{"formula": "CrSeTe", "sg": "P3m1, trigonal", "xc": "PBEsol", "magnetic moment per atom [Bohr magnetons per atom]": 0.78}
{"formula": "Al6CoIr5", "sg": "Cmmm, orthorhombic", "case": "(010) face, 6.4 Å film", "xc": "LDA", "magnetic moment per atom [Bohr magnetons per atom]": 0.00}